First-principles data

HSE06 on r²SCAN geometries gives interstitial Cu at the Te core of the 30° Shockley partial in CdTe [F-43m] (Burgers vector 1/6⟨112⟩, line along ⟨110⟩, glide plane (111), lowest core structure found, one defect per 18.5 Å of line) (remark: the same calculation in r2SCAN missed its lab check in Si; includes the potential of a charged line, which depends on the cell) a segregation energy to the dislocation with EF at VBM + 0.82 eV, sign chosen so that positive means attraction of 1.23 eV and a segregation energy to the dislocation with EF at VBM + 1.46 eV, sign chosen so that positive means attraction of 1.23 eV.

HSE06 ΔSCF on r²SCAN+rVV10 geometries gives an S atom (in C2H5S; bonded to C, and to 3 Y of the surface) of reacted EtSH (split into C2H5S (on Y) and H (on O)) on fluorinated bixbyite Y2O3(111), with 3.1 bridging F per nm² (coverage 0.52 per nm²) (remark: its lab check passed, but had no case like this; other products may be lower) a S 2p3/2 core ionization energy (relative to the vacuum level of the surface with no adsorbate, calibrated using one experimental peak) of 166.14 eV.